Simulation summary

According to HSE06+SOC, p-type carriers in Th2O(PO4)2 (dithorium oxide phosphate) (Cmce) has a maximum PF/τ at 300 K of 5.0 ×10¹⁰ W/(m K² s), a maximum PF/τ at 600 K of 9.0 ×10¹⁰ W/(m K² s) and a maximum PF/τ at 900 K of 11 ×10¹⁰ W/(m K² s). At the r2SCAN+SOC level, p-type carriers in AgCdInS3 (Cm) (remark: The undoped crystal's own electrons and holes change the coefficient by 10 μV/K or more up to 10¹⁸ per cm³ at 600 K and up to 10¹⁹ at 900 K, and the second set's often at heavier doping and lower temperature too. Those values, of which some even have their sign reversed, hang on the gap, and on giving electrons and holes the same relaxation time. r2SCAN usually makes a gap too narrow. HSE06 gives these bands a gap of 1.25 eV) shows a maximum PF/τ at 300 K of 13 ×10¹⁰ W/(m K² s), a maximum PF/τ at 600 K of 23 ×10¹⁰ W/(m K² s) and a maximum PF/τ at 900 K of 31 ×10¹⁰ W/(m K² s). According to r2SCAN+SOC, conduction-band electrons in PdO2 (palladium dioxide) (Pnnm) (remark: The undoped crystal's own electrons and holes change the coefficient by 10 μV/K or more up to 10²⁰ per cm³ at 600 K and up to 10²⁰ at 900 K, and the second set's often at heavier doping and lower temperature too. Those values hang on the gap, and on giving electrons and holes the same relaxation time. r2SCAN usually makes a gap too narrow. HSE06 gives these bands a gap of 1.41 eV) has a maximum PF/τ at 300 K of 25 ×10¹⁰ W/(m K² s), a maximum PF/τ at 600 K of 67 ×10¹⁰ W/(m K² s) and a maximum PF/τ at 900 K of 100 ×10¹⁰ W/(m K² s). According to HSE06+SOC, p-type carriers in Bi7O5F11 (C2) (remark: The holes are so heavy that they may hop rather than move in bands, which the calculation assumes) has a maximum PF/τ at 300 K of 8.2 ×10¹⁰ W/(m K² s), a maximum PF/τ at 600 K of 7.3 ×10¹⁰ W/(m K² s) and a maximum PF/τ at 900 K of 7.9 ×10¹⁰ W/(m K² s).